Simulation summary

Crystal & System & Functional & Remark & Reaction energy, ΔE [eV] \\
\hline
normal near-interface Hf-O bond in the o-HfO$_{2}$(100) on a-SiO$_{2}$ system & 0.6 Å into the orthorhombic HfO2 from interface 1, total charge 0, reaction: Hf-O + H2O → Hf-OH + H-O & r²SCAN & one path at one site in one model; not checked against measurements & 0.27 \\
an O vacancy near the interface of nitrided SiO2 on the polar faces of 4H-SiC & 0.4 Å into the amorphous SiO2 from interface 1, the Si face, (0001), of 4H-SiC against nitrided SiO2, total charge 0, reaction: Si-Si + NH3 → Si-NH2 + H-Si & HSE & one path at one site in one model; an end point may not be fully relaxed; may include a change elsewhere in the stack; the path dips below its start; not checked against measurements & -0.63 \\
a Ge dangling bond (backed by three Ge) near the interface of HfO2 on Ge(001) & 0.6 Å into the Ge from interface 1, the upper (001) face of Ge against HfO2, total charge +1, reaction: Ge-H + H on an anion → bare Ge + H2 & HISS & one path at one site in one model; an end point may not be fully relaxed; may include a change elsewhere in the stack; the path dips below its start; the path dips below its end; not checked against measurements & 2.35 \\
normal near-interface Hf-O bond in the o-Hf$_{0.5}$Zr$_{0.5}$O$_{2}$(100) on a-SiO$_{2}$ system & 0.2 Å into the orthorhombic Hf0.5Zr0.5O2 from interface 1, total charge 0, reaction: among the atoms of Hf-O + HF, a step that breaks Zr-O, Hf-O, Hf-O, Hf-O, Si-O and F-H and forms Zr-O, Hf-O, Hf-O, Si-F and O-H & HSE & one path at one site in one model; an end point may not be fully relaxed; the path dips below its end; not checked against measurements & -0.03 \\
AsGaIn≡As• centre near the interface of Al$_{2}$O$_{3}$ on As-terminated In$_{0.5}$Ga$_{0.5}$As(001) & 1.4 Å into the In0.5Ga0.5As from interface 2, the lower As-terminated (001) face of In0.5Ga0.5As against Al2O3, total charge 0, reaction: among the atoms of As-H + HF, a step that breaks As-H, As-H and Al-F and forms As-F and H-H & HISS & one path at one site in one model; an end point may not be fully relaxed; the path dips below its end; not checked against measurements & 2.39 \\
V_O near the SiO$_{2}$/GaN interface on the polar faces of GaN & 3.0 Å into the amorphous SiO2 from interface 1, the Ga face, (0001), of GaN against SiO2, total charge 0, reaction: among the atoms of Si-Si + HF, a step that breaks Ga-F, Si-Si and O-H and forms Ga-H, Si-F and Si-F & HISS & one path at one site in one model; not checked against measurements & -1.25 \\
SiO$_{2}$ on strained Si$_{0.5}$Ge$_{0.5}$(001), lattice-matched in-plane to Si & Si dangling bond (backed by two Si and one Ge, a model of the Pb1 centre) near the interface, 1.0 Å into the Si0.5Ge0.5 from interface 1, total charge 0, reaction: Si• + HF → Si-F + H & r2SCAN+rVV10 & one path at one site in one model; the released atom ends up bonded, not free; not checked against measurements & 0.18 \\
a regular As-As bond near the interface of Al2O3 on As-terminated GaAs(001) & 1.0 Å into the GaAs from interface 1, the upper As-terminated (001) face of GaAs against Al2O3, total charge 0, reaction: among the atoms of As-As + HF, a step that breaks As-H and forms As-H & HISS & one path at one site in one model; not checked against measurements & 0.59 \\
an O vacancy near the interface of amorphous HfO2 on amorphous Al2O3 & 1.9 Å into the amorphous HfO2 from interface 1, total charge +2, reaction: H in the O vacancy + H on a nearby anion → the vacancy + H2 & HSE & one path at one site in one model; the vacancy has moved by the end; the reactants have a lower arrangement; not checked against measurements & -1.78 \\
dangling bond on a Ge atom back-bonded to two Ge and one Si, near the interface between SiO$_{2}$ and unstrained Si$_{0.25}$Ge$_{0.75}$(001) & 0.5 Å into the Si0.25Ge0.75 from interface 2, total charge 0, reaction: Ge• + H2O → Ge-OH + H & HSE & one path at one site in one model; the released atom ends up bonded, not free; an end point may not be fully relaxed; the path dips below its end; not checked against measurements & 1.66 \\
near-interface N vacancy in Al$_{2}$O$_{3}$/Al$_{0.25}$Ga$_{0.75}$N(0001) & 4.0 Å into the Al0.25Ga0.75N from interface 1, the Ga face, (0001), of Al0.25Ga0.75N against Al2O3, total charge +1, reaction: the N vacancy + H2 → 2 H on its cations & r²SCAN & one path at one site in one model; the H2 is bound to the site; the start was held apart, and is no minimum; not checked against measurements & -1.85 \\
regular Al-O bond near the interface of amorphous Al$_{2}$O$_{3}$ on monolayer MoS$_{2}$ & 2.1 Å into the amorphous Al2O3 from interface 1, total charge 0, reaction: among the atoms of Al-O + HF, a step that breaks Al-O, Al-O, Al-O and O-H and forms Al-O, Al-O and O-H & HISS & one path at one site in one model; may include a change elsewhere in the stack; not checked against measurements & -0.36 \\